{"compound": "pristine (1̄11) facet of m-ZrO₂", "system": "surface Zr atom (bonded to 6 O, and to O of the adsorbate; 0.8 Å below the adsorbate-free surface's top heavy atom) beside adsorbed atomic O, coverage = 0.75/nm2", "method": "r2SCAN ΔSCF on r2SCAN+rVV10 geometries", "remark": "its lab check passed, but had no case like this; less sure for a transition metal in a compound", "Zr 3d5/2 relative binding energy (substrate line set to zero) [eV]": -0.11, "initial-state Zr 3d5/2 chemical shift referenced to the substrate signal [eV]": -0.25, "final-state contribution to the Zr 3d5/2 core-level shift relative to the substrate peak [eV]": 0.14}